We ran harmonic transition-state theory on r²SCAN+rVV10//rev-vdW-DF2 on the loss of one H atom from adsorbed Si2H6 to the Mo(110) surface, leaving SiH3SiH2* and H*, at a N(CH3)2 precoverage of 4.5 per nm² (1.12 nm² cell) (remark: the same calculation in rev-vdW-DF2 missed its lab check on clean surfaces' barriers; it may split as it lands; the saddle is mainly another motion than the bond's breaking) and found that its base-10 logarithm of the forward reaction rate constant in s⁻¹ at 200 °C is 2.2, its base-10 logarithm of the forward reaction rate constant in s⁻¹ at 300 °C is 3.7 and its base-10 logarithm of the forward reaction rate constant in s⁻¹ at 400 °C is 4.7.
We ran harmonic transition-state theory on RPBE//rev-vdW-DF2 on Ru–acac bond cleavage on Ru(10-15) (Ru(acac)(CO)* → Ru(CO)* + acac*) (acac: acetylacetonate) (remark: the barrier may be too low, as DFT didn't follow the whole path) and found that its base-10 logarithm of the forward reaction rate constant in s⁻¹ at 200 °C is 8.1, its base-10 logarithm of the forward reaction rate constant in s⁻¹ at 300 °C is 8.9, its base-10 logarithm of the forward reaction rate constant in s⁻¹ at 400 °C is 9.4 and its common logarithm of the rate constant of the back reaction in s⁻¹ per site, at 300 °C and unit coverages is 6.1.
When the O-transfer step from adsorbed RhO(CH2CHCH2) to the Rh(211) surface, RhO(CH2CHCH2)* → Rh(CH2CHCH2)* + O* is calculated with harmonic transition-state theory on RPBE//rev-vdW-DF2, the base-10 logarithm of the forward reaction rate constant in s⁻¹ at 200 °C is 9.7, the base-10 logarithm of the forward reaction rate constant in s⁻¹ at 300 °C is 10.4, the base-10 logarithm of the forward reaction rate constant in s⁻¹ at 400 °C is 10.8 and the common logarithm of the rate constant of the back reaction in s⁻¹ per site, at 300 °C and unit coverages is 6.8.